Calculated properties

We ran DFT (PBEsol) on a neutral O vacancy (VO) in Si2N2O (space group Cmc2_1) (30-atom cell) and found that its average outward displacement of the defect's nearest neighbors is -0.246 angstrom and its maximum host-atom displacement Δr_max is 0.259 angstrom. We ran DFT (PBEsol) on In2H2ClF3 (space group Fmmm) and found that its heat of formation is -1.3 eV per atom.